First-principles data

r2SCAN run on cubic ordered Sn₀.₅Ge₂.₅N₄ (F-43m) (remark: doubtful) finished: ΔEf = 0.0 eV/atom
PBEsol run on LaCu2Ga3 (P6/mmm) finished: ΔEf = -0.5 eV/atom
r2SCAN run on trigonal ordered HgS₀.₂₅Se₀.₇₅ (P3m1) finished: frequency of the lowest Γ-point optical mode (negative values denote imaginary frequencies) = 18.03 1/cm
r2SCAN run on hexagonal Zr₂N₂Te (P6₃/mmc) (remark: without LO-TO splitting) finished: ω_max(Γ) = 599 1/cm